Simulation summary

When the reaction Ru(PhEt)(chd)* → Ru(PhEt)* + chd* on Ru(0001) (PhEt: ethylbenzene, chd: 1,3-cyclohexadiene) is calculated with RPBE//rev-vdW-DF2 (remark: the path may rise further; only an estimate, as no saddle converged; the reactant is unbound in this method, so this means little), the activation energy from the adsorbed reactant is 1.70 eV. We ran rev-vdW-DF2 on *MoO2Br2 → *MoO2Br + *Br on Mo(110) predosed with hydrogen to 5.3 atoms nm⁻² (cell cross-section 1.12 nm^2) (remark: this method missed its lab check on clean surfaces' barriers; it may split as it lands) and found that its activation energy from the adsorbed reactant is 0.44 eV.